We ran r2SCAN shifted to the HSE06 gap on Ag3Sc3ZrSe8 [R-3m] and found that its long-wavelength index of refraction is 2.92, its ion-clamped dielectric constant is 8.52, its refractive index at a wavelength of 589 nm is 3.47, its zero-frequency electronic birefringence Δn(0) is 0.178, its Δn(589 nm) is 0.408 and its threshold energy for direct absorption of 1 per micrometer is 1.91 eV.
When MgAg₈Sn₂ [C2/m] is calculated with r²SCAN, the calculated band gap Eg is 0.00 eV.
We ran r2SCAN+rVV10 on CsAgOsBr₆ [P312] and found that its size of the spin moment per osmium atom with spin-orbit interaction included is 1.08 μ_B.
When Sc₂HfZn₈ [C2/m] is calculated with r²SCAN, the average Sc Bader charge is 1.47 e, the average Hf Bader charge is 1.40 e and the average Zn Bader charge is -0.54 e.
We ran r2SCAN+rVV10 on HgI2Cl [P1] and found that its E_f is -0.41 eV per atom.
When FeSb2F12 [P-1] is calculated with r2SCAN+U+rVV10, the calculated band gap Eg is 2.25 eV.
We ran HSE06 on CoSbO₂Br [P2₁/m] and found that its magnitude of the largest Co magnetic moment within atomic spheres is 2.61 μ_B.
When Pd₆SnBi₂ [I4mm] is calculated with r²SCAN, the plasma frequency is 3.39 eV, the root-mean-square Fermi velocity is 4.67 ×10⁵ m/s, the resistivity–mean free path product (ρλ) is 21.9 ×10⁻¹⁶ Ω m², the lowest plasma frequency ωp is 2.62 eV, the maximum Drude plasma frequency is 3.72 eV and the ρλ product along the best axis is 18.5 ×10⁻¹⁶ Ω m².
We ran r²SCAN on Ba2MgZn4Sn3 [P-4m2] and found that its average interband contribution to Im(ε) in the 800–2500 nm range is 21.
We ran r²SCAN on SrYIn [I4/mmm] and found that its plasma frequency is 1.12 eV, its root-mean-square Fermi velocity is 2.66 ×10⁵ m/s, its resistivity–mean free path product (ρλ) is 121 ×10⁻¹⁶ Ω m², its lowest plasma frequency ωp is 0.59 eV, its maximum Drude plasma frequency is 1.31 eV and its ρλ product along the best axis is 94.5 ×10⁻¹⁶ Ω m².
When LaRh₃Bi [Imma] is calculated with r²SCAN, the unscreened Drude ħω_p is 3.53 eV, the lowest of the three principal unscreened plasma energies is 3.06 eV, the lowest plasmon frequency is 11.90 eV, the −Re(ε)/Im(ε) at a wavelength of 633 nm is 0.21, the solar absorptance αs (opaque) is 40 % and the T_lum (film thickness 10 nm) is 24 %.
We ran r2SCAN+U+rVV10 on V₆O₅F₁₉ [P1] and found that its average Bader volume of V is 6.4 Å^3, its average Bader volume of O is 13.4 Å^3 and its average Bader volume of F is 13.2 Å^3.
When K3Ca2H7 [I4/mmm] is calculated with r²SCAN, the cell volume per atom is 18.8 Å^3/atom.
We ran r2SCAN+rVV10 on HgNpSnCl₆ [P312] and found that its cell volume per atom is 36.4 Å^3/atom.
We ran r2SCAN+U on AgCuScF₆ [C2/c] and found that its n(Ag 4d) per atom summed over filled states is 9.9, its silver 4d band centre (filled states only, valence band top at zero) is -0.71 eV, its n(Cu 3d) per atom summed over filled states is 9.1, its copper 3d band centre (filled states only, valence band top at zero) is -4.21 eV, its n(Sc 3d) per atom summed over filled states is 1.0 and its scandium 3d band centre (filled states only, valence band top at zero) is -4.92 eV.
We ran r²SCAN on ZrTi₂Zn₉ [R3̄m] and found that its plasma frequency is 2.60 eV, its root-mean-square Fermi velocity is 3.16 ×10⁵ m/s, its resistivity–mean free path product (ρλ) is 25.4 ×10⁻¹⁶ Ω m², its lowest plasma frequency ωp is 2.59 eV, its maximum Drude plasma frequency is 2.64 eV and its ρλ product along the best axis is 24.6 ×10⁻¹⁶ Ω m².